Relaxed structures from a DFT study of Mg on Si's site next to interstitial H in SiO2 (P3221)

They can include metastable forms and reference structures, such as a clean host or a free molecule. Learned potentials proposed many of the starting structures, and made any amorphous part.

A periodic cell (HMgO96Si47, net moment 1 μB), relaxed in HSE06:
145
Lattice="-12.4556 4.3147 0 -2.4911 -12.9442 0 7.4733 4.3147 10.9336" pbc="T T T"
Si -6.207 -10.829 0.023
Si -3.711 -6.318 0.001
Si -8.737 -6.082 0.016
Si -6.2 -2.055 0.043
Si -1.189 -2.082 0.018
O -4.768 -10.485 0.668
O -2.309 -6.086 0.749
O -12.253 -5.956 0.661
O -9.768 -1.781 0.72
O -12.217 2.43 0.731
O -7.239 2.476 0.712
O -7.296 -5.918 0.765
O -4.779 -1.798 0.753
O -2.253 -11.119 1.074
O -4.829 -6.796 1.054
O -12.263 -2.492 1.081
O -7.271 -2.533 1.146
O -2.281 -2.512 1.123
O -9.718 1.717 1.088
O -9.751 -6.649 1.162
O -4.744 1.73 1.195
Si -3.678 -10.897 1.784
Si -1.208 -6.556 1.83
Si -11.208 -6.461 1.786
Si -6.229 -6.506 1.809
Si -8.705 -2.268 1.831
Si -11.121 1.999 1.83
Si -6.184 2.026 1.845
Si -3.692 -2.251 1.851
O -11.741 -7.855 2.391
O -6.707 -7.914 2.442
O -1.674 -7.928 2.532
O -9.194 -3.63 2.537
O -6.672 0.664 2.546
O -1.634 0.679 2.507
O -4.172 -3.605 2.575
O 0.86 -3.649 2.603
O -3.564 -9.725 2.884
O 1.49 -1.133 2.917
O -6.046 3.2 2.945
O -11.133 -5.379 2.984
O -6.002 -5.44 3.005
O -1.061 -5.404 2.951
O -8.554 -1.123 2.966
O -3.532 -1.09 2.958
Si -2.611 -8.658 3.623
Si -7.583 -8.621 3.598
Si -2.579 0.016 3.635
Si -10.042 4.331 3.563
Si -10.135 -4.312 3.652
Si -5.063 -4.335 3.703
Si -0.132 -4.315 3.687
Si -7.587 -0.041 3.664
O -8.499 -7.507 4.31
O -11.059 -3.188 4.338
O -3.505 1.134 4.324
O -3.554 -7.579 4.355
O -1.068 -3.193 4.37
O 1.471 1.023 4.396
O -8.488 1.079 4.396
O -5.985 -3.267 4.481
O -8.95 3.675 4.557
O -1.679 -9.391 4.713
O -4.127 3.648 4.708
O -9.2 -5.011 4.768
O -4.073 -5.036 4.768
O -6.631 -0.74 4.758
O -1.645 -0.664 4.761
O 0.735 -5.02 4.852
Si -8.666 -6.376 5.439
Si -3.63 2.297 5.434
Si -8.517 2.362 5.368
Si -3.664 -6.423 5.472
Si 1.264 -6.398 5.491
Si -6.14 -2.059 5.538
Si -1.188 -2.027 5.478
Si 1.312 2.222 5.467
O -7.097 2.602 6.079
O -2.204 2.553 6.14
O -2.233 -6.236 6.194
O -7.262 -6.079 6.172
O -9.754 -1.807 6.162
O 0.252 -1.788 6.171
O 2.733 2.528 6.162
O -4.741 -1.756 6.274
O 2.855 -2.236 6.525
O -7.24 6.037 6.527
O 0.258 -6.938 6.63
O -4.77 -6.842 6.564
O -2.237 -2.453 6.621
O -4.673 1.825 6.574
O 0.249 1.782 6.602
O -7.242 -2.462 6.653
Si 1.42 -2.113 7.207
Si -1.195 -6.78 7.308
Si -6.179 -6.536 7.278
Si -8.686 -2.197 7.302
Si -1.191 2.032 7.287
Si 3.818 2.042 7.252
Si -6.103 2.102 7.252
Si -3.642 -2.206 7.378
O 1.142 -3.616 7.835
O -1.679 -8.195 7.905
O -6.669 0.752 7.929
H 1.94 -4.136 8.011
O -4.088 -3.606 8.04
O -1.71 0.663 7.953
O 3.298 0.707 7.981
O -4.176 5.063 8.013
O 3.31 -7.822 8.103
O 3.806 -5.235 8.308
O -6.013 -5.362 8.368
O 1.435 -1.056 8.41
O -5.993 3.223 8.402
O 4.034 3.186 8.356
O -1.174 -5.706 8.51
O -3.544 -1.067 8.515
O -1.107 3.126 8.472
Si 2.413 -8.666 9.141
Si -5.06 -4.303 9.12
Mg -0.342 -4.123 9.067
Si -7.613 0.084 9.052
Si 2.371 0.052 9.122
Si -0.137 4.239 9.112
Si -5.105 4.357 9.122
Si -2.651 0.119 9.156
O -1.23 -2.678 9.684
O -3.637 1.288 9.689
O -1.028 5.42 9.749
O -5.995 -3.193 9.814
O 3.927 -3.126 9.781
O 1.424 1.141 9.823
O -6.103 5.417 9.805
O 1.368 -7.739 9.925
O 0.78 -5.233 10.112
O -6.722 -0.695 10.133
O -4.175 -5.04 10.245
O 3.313 -0.624 10.238
O 5.883 3.614 10.233
O 0.778 3.626 10.288
O -4.184 3.741 10.293
O -1.79 -0.3 10.456
Si -6.176 -2.01 10.889
Si -3.715 2.331 10.919
Si -1.176 6.531 10.913

A periodic cell (HMgO96Si47, charge -1), relaxed in HSE06:
145
Lattice="-12.4556 4.3147 0 -2.4911 -12.9442 0 7.4733 4.3147 10.9336" pbc="T T T"
Si -3.702 -6.364 0.006
Si -8.747 -6.163 0
Si -6.189 -2.055 0.014
Si -1.195 -2.051 0.003
O -4.658 -10.575 0.671
O -2.286 -6.118 0.728
O -12.188 -6.043 0.669
O -7.265 -5.988 0.668
O -9.78 -1.785 0.711
O -4.778 -1.788 0.746
O -12.223 2.469 0.721
O -7.217 2.464 0.683
O -2.164 -11.203 1.139
O -4.796 -6.797 1.098
O -12.257 -2.547 1.083
O -7.278 -2.51 1.113
O -2.277 -2.525 1.102
O -9.717 1.749 1.091
O -4.687 1.79 1.158
O -9.687 -6.645 1.251
Si -3.618 -10.985 1.803
Si -1.203 -6.584 1.828
Si -11.16 -6.475 1.839
Si -6.237 -6.52 1.776
Si -3.686 -2.261 1.834
Si -8.701 -2.244 1.819
Si -11.123 2.037 1.822
Si -6.13 2.043 1.802
O -11.662 -7.857 2.498
O -6.717 -7.883 2.49
O -4.168 -3.629 2.53
O -1.583 0.6 2.541
O -6.613 0.679 2.524
O -1.696 -7.934 2.553
O -9.192 -3.583 2.563
O 0.848 -3.608 2.596
O -3.52 -9.816 2.906
O -6.079 -5.386 2.925
O -1.032 -5.41 2.918
O -8.534 -1.073 2.921
O 1.489 -1.092 2.908
O -6.056 3.213 2.918
O -11.134 -5.338 2.987
O -3.516 -1.128 2.969
Si -2.65 -8.678 3.625
Si -7.601 -8.626 3.609
Si -5.1 -4.334 3.643
Si -7.563 -0.002 3.629
Si -10.054 4.346 3.616
Si -10.127 -4.286 3.673
Si -0.123 -4.318 3.674
Si -2.558 -0.029 3.656
O -3.703 -7.639 4.262
O -8.477 1.119 4.343
O -3.488 1.096 4.336
O -8.533 -7.554 4.37
O -11.044 -3.194 4.408
O -5.984 -3.226 4.409
O -1.091 -3.226 4.362
O 1.447 1.074 4.391
O -4.155 -5.081 4.708
O -9.168 -5.022 4.744
O -6.642 -0.712 4.747
O -4.146 3.608 4.701
O -9.054 3.661 4.684
O -1.718 -9.35 4.759
O 0.766 -5.013 4.822
O -1.636 -0.704 4.795
Si -3.712 -6.475 5.385
Si -8.583 2.312 5.418
Si -3.652 2.264 5.437
Si -8.675 -6.378 5.459
Si 1.239 -6.377 5.544
Si -6.157 -2.052 5.5
Si -1.202 -2.085 5.498
Si 1.283 2.253 5.487
O -2.229 -6.356 5.956
O -7.17 2.554 6.146
O -7.258 -6.105 6.177
O 0.232 -1.895 6.208
O -9.775 -1.783 6.215
O -2.243 2.533 6.169
O 2.704 2.541 6.19
O -4.769 -1.751 6.256
O -4.766 -6.858 6.549
O 2.8 -2.405 6.547
O -7.266 -2.503 6.581
O -2.285 -2.494 6.605
O -4.719 1.799 6.559
O 0.222 1.773 6.606
O -7.259 6.109 6.569
O 0.201 -6.87 6.657
Si -1.313 -6.716 7.261
Si -6.17 -6.569 7.276
Si -8.681 -2.24 7.302
Si 1.379 -2.234 7.271
Si -1.214 2.013 7.303
Si -6.13 2.071 7.282
Si 3.788 2.08 7.292
Si -3.679 -2.229 7.361
O -1.768 -8.188 7.818
O 3.323 -7.907 8.041
O 1.036 -3.672 7.968
O -4.159 -3.62 8
O -1.719 0.629 7.954
O -6.641 0.719 7.998
O 3.304 0.717 7.997
O -4.16 5.019 8.003
O -1.482 -5.664 8.387
O -6.021 -5.413 8.388
O 3.91 -5.356 8.379
O 1.457 -1.085 8.391
O -6.006 3.219 8.407
O 3.959 3.218 8.413
O -3.572 -1.089 8.498
O -1.126 3.092 8.496
H 1.698 -4.054 8.568
Si 2.37 -8.608 9.145
Si -5.069 -4.333 9.114
Si -7.579 0.018 9.11
Si 2.383 0.015 9.116
Si -0.14 4.239 9.071
Si -5.108 4.35 9.12
Mg -0.482 -4.358 9.218
Si -2.659 0.073 9.152
O -1.348 -2.807 9.714
O -3.63 1.255 9.691
O 1.402 -7.555 9.844
O -6.002 -3.223 9.818
O 3.927 -3.2 9.813
O 1.441 1.094 9.843
O -1.052 5.366 9.78
O -6.073 5.454 9.781
O -4.168 -5.051 10.235
O -6.675 -0.715 10.222
O 3.335 -0.682 10.212
O 0.821 3.61 10.212
O 0.95 -4.967 10.292
O 5.817 3.643 10.253
O -4.217 3.709 10.302
O -1.795 -0.374 10.437
Si 1.336 -6.335 10.931
Si -6.135 -2.063 10.927
Si -3.724 2.301 10.917
Si -1.163 6.52 10.9

A periodic cell (HMgO96Si47, charge -1), relaxed in DD-r2SCAN (41.7% exact exchange):
145
Lattice="-12.2604 4.2471 0 -2.4521 -12.7414 0 7.3562 4.2471 10.7833" pbc="T T T"
Si -6.02 -10.446 0.002
Si -3.63 -6.243 0.001
Si -6.072 -1.998 0.008
Si -1.159 -1.993 0.004
O -4.533 -10.391 0.628
O -11.95 -5.948 0.627
O -7.104 -5.887 0.622
O -7.053 2.428 0.635
O -2.198 -6.025 0.67
O -4.648 -1.761 0.693
O -9.576 -1.739 0.666
O -11.98 2.445 0.672
O -4.673 -6.69 1.119
O -12.011 -2.508 1.102
O -7.114 -2.468 1.128
O -2.185 -2.489 1.128
O -9.513 1.721 1.108
O -2.084 -11.017 1.169
O -9.488 -6.547 1.246
O -4.562 1.769 1.174
Si -6.125 -6.438 1.75
Si -3.549 -10.827 1.784
Si -1.168 -6.505 1.796
Si -10.961 -6.402 1.805
Si -8.547 -2.224 1.791
Si -3.61 -2.25 1.808
Si -10.931 1.986 1.795
Si -6.014 1.992 1.775
O -11.48 -7.783 2.42
O -6.632 -7.796 2.423
O -1.691 -7.856 2.469
O -9.066 -3.562 2.488
O -4.12 -3.616 2.455
O 0.812 -3.593 2.515
O -6.52 0.628 2.45
O -1.586 0.553 2.467
O -3.497 -9.699 2.916
O -1.044 -5.367 2.911
O -6.007 -5.339 2.92
O -8.417 -1.091 2.919
O 1.451 -1.113 2.908
O -5.98 3.126 2.913
O -10.965 -5.304 2.974
O -3.485 -1.15 2.965
Si -7.505 -8.488 3.563
Si -2.63 -8.538 3.576
Si -5.045 -4.261 3.592
Si -0.147 -4.252 3.618
Si -9.989 -4.217 3.619
Si -7.464 0.007 3.578
Si -2.542 -0.029 3.606
Si -9.911 4.281 3.563
O -3.652 -7.467 4.176
O -3.457 1.114 4.244
O -8.365 1.153 4.234
O -8.428 -7.395 4.278
O -10.904 -3.107 4.301
O -5.915 -3.123 4.298
O -1.097 -3.138 4.262
O 1.409 1.11 4.279
O -1.706 -9.156 4.727
O -4.113 -4.952 4.69
O -9.04 -4.895 4.719
O -6.561 -0.646 4.727
O -4.099 3.594 4.675
O -8.934 3.654 4.667
O 0.735 -4.894 4.786
O -1.626 -0.653 4.762
Si -3.634 -6.341 5.319
Si -8.433 2.301 5.344
Si -8.52 -6.249 5.387
Si -6.044 -1.99 5.421
Si -1.167 -2.033 5.42
Si 1.283 2.245 5.406
Si -3.578 2.25 5.365
Si 1.232 -6.257 5.46
O -2.149 -6.232 5.854
O -7.087 -6.005 6.05
O -7.006 2.515 6.023
O -2.155 2.494 6.049
O 0.279 -1.873 6.083
O -9.574 -1.761 6.084
O -4.641 -1.718 6.127
O 2.715 2.51 6.067
O -4.635 -6.753 6.501
O -7.101 -2.465 6.527
O 2.809 -2.378 6.494
O 0.271 1.738 6.541
O -4.594 1.773 6.511
O -7.088 6.028 6.528
O 0.241 -6.763 6.595
O -2.201 -2.46 6.55
Si -1.272 -6.625 7.162
Si -6.055 -6.487 7.177
Si -8.531 -2.231 7.196
Si 1.377 -2.231 7.174
Si -6.019 2.018 7.183
Si -1.17 1.962 7.199
Si 3.744 2.033 7.196
Si -3.606 -2.207 7.26
O -1.75 -8.087 7.683
O 1.021 -3.667 7.833
O -1.699 0.588 7.817
O 3.236 0.666 7.845
O 3.251 -7.832 7.887
O -4.12 -3.588 7.862
O -6.555 0.666 7.851
O -4.117 4.899 7.852
O -1.467 -5.61 8.304
O -5.949 -5.367 8.312
O 3.824 -5.317 8.299
O 1.419 -1.112 8.308
O -5.943 3.134 8.327
O 3.862 3.134 8.345
O -3.542 -1.089 8.405
O -1.114 3.014 8.402
H 1.654 -4.038 8.46
Si -0.153 4.178 8.944
Si 2.308 -8.468 9.02
Si -5.016 -4.262 8.993
Si -7.485 0.016 8.983
Si 2.324 0.015 8.986
Si -2.632 0.075 9.023
Si -5.053 4.281 8.992
Mg -0.493 -4.28 9.093
O -1.338 -2.721 9.544
O -3.582 1.268 9.533
O 3.838 -3.113 9.636
O -1.063 5.314 9.61
O -5.994 5.41 9.614
O 1.369 -7.375 9.67
O -5.94 -3.139 9.659
O 1.395 1.119 9.662
O -4.115 -4.932 10.126
O -6.59 -0.662 10.119
O 3.264 -0.626 10.107
O 0.797 3.6 10.102
O 0.926 -4.828 10.196
O 5.701 3.628 10.151
O -4.169 3.685 10.186
O -1.774 -0.334 10.311
Si -1.126 6.439 10.745
Si -6.028 -2.007 10.782
Si -1.231 -1.796 10.775
Si -3.645 2.288 10.766

A periodic cell (HMgO96Si47, net moment 1 μB), relaxed in r2SCAN:
145
Lattice="-12.2978 4.2601 0 -2.4596 -12.7802 0 7.3787 4.2601 10.8319" pbc="T T T"
Si -3.643 -6.224 0
Si -8.605 -6.001 0.004
Si -6.093 -1.995 0.031
Si -1.158 -2.004 0.019
Si -6.079 -10.593 0.05
O -4.586 -10.375 0.632
O -12.003 -5.91 0.6
O -7.052 2.438 0.632
O -2.191 -6.016 0.66
O -7.119 -5.855 0.659
O -4.633 -1.762 0.674
O -9.573 -1.722 0.659
O -11.991 2.457 0.66
O -4.682 -6.726 1.125
O -12.023 -2.499 1.136
O -9.521 1.704 1.139
O -2.113 -11.021 1.17
O -9.535 -6.605 1.201
O -7.107 -2.493 1.185
O -2.166 -2.513 1.175
O -4.582 1.671 1.246
Si -3.582 -10.834 1.804
Si -6.136 -6.461 1.783
Si -1.171 -6.524 1.806
Si -11.022 -6.439 1.774
Si -8.574 -2.254 1.813
Si -3.621 -2.268 1.827
Si -10.966 1.966 1.809
Si -6.061 1.955 1.816
O -11.569 -7.849 2.334
O -6.659 -7.868 2.382
O -1.69 -7.913 2.441
O 0.804 -3.657 2.496
O -9.098 -3.636 2.456
O -4.151 -3.649 2.465
O -6.596 0.575 2.455
O -1.621 0.558 2.456
O -3.547 -9.708 2.961
O -11.008 -5.382 2.999
O -6.016 -5.407 3.01
O -1.093 -5.408 2.973
O -8.491 -1.152 3
O -3.531 -1.161 3.001
O 1.428 -1.162 2.962
O -6.011 3.097 2.963
Si -9.953 4.289 3.547
Si -2.624 -8.552 3.595
Si -7.532 -8.52 3.574
Si -10.03 -4.261 3.616
Si -5.067 -4.269 3.643
Si -0.165 -4.268 3.635
Si -7.529 -0.02 3.625
Si -2.583 -0.014 3.622
O -8.462 -7.386 4.243
O -3.6 -7.425 4.213
O -10.969 -3.115 4.25
O -3.51 1.147 4.242
O -5.975 -3.128 4.33
O -1.105 -3.121 4.273
O 1.395 1.122 4.259
O -8.431 1.161 4.257
O -8.913 3.721 4.649
O -4.099 3.652 4.72
O -1.689 -9.155 4.767
O -9.086 -4.885 4.773
O -4.104 -4.904 4.776
O 0.728 -4.895 4.829
O -6.592 -0.625 4.795
O -1.653 -0.612 4.802
Si -8.409 2.359 5.338
Si -8.535 -6.266 5.401
Si -3.632 -6.316 5.385
Si 1.27 -6.287 5.432
Si -1.155 -2.003 5.439
Si -3.574 2.282 5.392
Si 1.311 2.25 5.417
Si -6.048 -1.984 5.469
O -2.137 -6.167 5.985
O -9.555 -1.784 6.045
O -2.113 2.518 6.036
O -6.95 2.562 5.983
O -7.079 -6.007 6.05
O 0.322 -1.802 6.065
O -4.602 -1.722 6.129
O 2.769 2.517 6.054
O 2.894 -2.29 6.548
O -4.623 -6.784 6.568
O 0.312 -6.83 6.618
O -7.07 -2.455 6.637
O -2.143 -2.473 6.621
O 0.316 1.736 6.587
O -4.555 1.787 6.581
O -7.07 5.997 6.565
Si -1.193 -6.696 7.19
Si -6.075 -6.509 7.214
Si -8.548 -2.229 7.226
Si 1.425 -2.166 7.165
Si -6.02 2.035 7.201
Si -1.152 1.971 7.219
Si 3.777 2.004 7.208
Si -3.587 -2.212 7.299
O -1.686 -8.116 7.778
O 1.104 -3.676 7.754
O -1.696 0.589 7.842
O -6.601 0.662 7.826
O 3.258 -7.846 7.931
O -4.095 -3.618 7.902
O 3.229 0.633 7.851
O -4.144 4.898 7.87
H 1.898 -4.175 8.015
O 3.728 -5.266 8.303
O -1.311 -5.615 8.371
O -5.983 -5.383 8.366
O 1.385 -1.12 8.383
O -1.12 3.042 8.432
O -5.992 3.132 8.387
O 3.88 3.107 8.378
O -3.558 -1.09 8.463
Si -5.04 -4.262 9.04
Mg -0.374 -4.127 9.024
Si 2.307 0.038 9.034
Si -7.549 0.058 8.988
Si -0.163 4.197 9.019
Si -5.086 4.297 9.036
Si 2.321 -8.528 9.059
Si -2.649 0.105 9.065
O -1.274 -2.627 9.539
O 3.818 -3.059 9.639
O -3.616 1.307 9.563
O -6.048 5.437 9.647
O -1.073 5.387 9.616
O 1.324 -7.456 9.717
O -5.986 -3.123 9.678
O 1.358 1.166 9.678
O -6.661 -0.635 10.136
O 0.78 -4.972 10.243
O -4.124 -4.908 10.201
O 3.25 -0.565 10.196
O 0.769 3.649 10.219
O 5.724 3.656 10.227
O -4.179 3.737 10.252
O -1.785 -0.274 10.383
Si -6.073 -1.979 10.811
Si -3.647 2.323 10.822
Si -1.132 6.477 10.811
